DFT results

formula  space group  case  method  result
Cu2BeSiTe4  I-4, No. 82  (100) facet  the study of adsorption in HSE06 (starting from r²SCAN+rVV10's structures)  adsorption energy of O by HSE06 -0.92 eV; adsorption energy of S by HSE06 -1.52 eV; adsorption energy of O less that of S by HSE06 0.597 eV
Y2Hf2N3  R-3m, No. 166  (10-17) facet  the study of adsorption in HSE06 (starting from r²SCAN's structures)  adsorption energy of O by HSE06 -3.459 eV
orthorhombic zinc germanium dinitride  -  (100) facet  the study of adsorption in HSE06 (starting from r²SCAN's structures)  adsorption energy of O by HSE06 2.30 eV; adsorption energy of S by HSE06 -0.15 eV; adsorption energy of O less that of S by HSE06 2.441 eV
HfTa3C4  R-3m, No. 166  (01-18) facet  the study of adsorption in HSE06 (starting from r²SCAN's structures)  adsorption energy of O by HSE06 -0.128 eV